PBEsol run on α-cristobalite SiO2(101) with 4.9 single silanols per nm², band of the bend of OH bonded to Si (the lower in wavenumber of 2 such; one mode per cell) at the reacting site after the step O-HfCl3* + tBuOH → O-HfCl2(OtBu)* + HCl (earlier: HfCl4 binds at O-H and loses Cl as HCl), 1.6 nm² cell (remark: not checked against measurements; the product may have lower forms) finished: infrared intensity per cell for polarization perpendicular to the surface = 76 km/mol